Simulation summary

Within HSE, Y<sub>6</sub>Cu<sub>2</sub>ZnAg<sub>3</sub> (I4mm) is found to have a computed energy gap of 0.00 eV. Rb<sub>3</sub>NiO<sub>2</sub> (P4<sub>2</sub>/mnm) (FM spin arrangement) was studied in HSE, where its computed energy gap equals 2.38 eV. BaCu<sub>2</sub>SnGe (I4mm) (biaxial ε<sub>∥</sub> = +2.4%, (001) plane) was studied in HSE, where its computed energy gap equals 0.00 eV. Tl<sub>2</sub>ZnF<sub>4</sub> (I4/mmm) was studied in BLYP, where its computed energy gap equals 3.89 eV. Co<sub>4</sub>ZnGa<sub>3</sub> (P4/mmm) was studied in AM05, where its computed energy gap equals 0.00 eV. Within GGA-PBEsol, ScBiO4 (Cmmm) is found to have a computed energy gap of 0.22 eV. Within HSE12+SOC, MoWCo<sub>4</sub>Ni<sub>2</sub> (Cmmm) is found to have a computed energy gap of 0.00 eV. Rb<sub>2</sub>KAs (P6<sub>3</sub>/mmc) ((0001) plane strained biaxially by +1%, remaining dimensions unchanged) was studied in r2SCAN-L (remark: doubtful: the gap is so narrow that the bands may be crossed or inverted), where its computed energy gap equals 0.12 eV. Hf<sub>4</sub>NbMoN<sub>6</sub> (Amm2) was studied in PBEsol+SOC, where its computed energy gap equals 0.00 eV. Within PBEsol+D3(BJ), BaAu<sub>2</sub>P<sub>4</sub> (Fddd) (at a pressure of 4 GPa) is found to have a computed energy gap of 0.22 eV. Ni<sub>2</sub>Mo<sub>2</sub>AgCu<sub>3</sub> (P4mm) (cell parameters taken from Ti<sub>2</sub>Mo<sub>2</sub>AgCu<sub>3</sub>) was studied in GGA-PBEsol, where its computed energy gap equals 0.00 eV. NiTe<sub>2</sub>O<sub>6</sub>F<sub>2</sub> (P-3) was studied in HSE, where its computed energy gap equals 2.38 eV.